AlSc₂Y₃N₆ (C2/m) / HISS / calculated minimum direct band gap: 2.725 eV / hole eff. mass (directional harmonic avg.): 0.408 m₀